Crystal & Symmetry & Functional & Result \\
\hline
Mg2 N4 Si1 Th1 & #152 & DFT (r2SCAN) & calculated energy gap 2.95 eV \\
Cl8 Li6 Mg1 & #111 & DFT (r2SCAN) & cell volume per atom 21.9 A^3/atom \\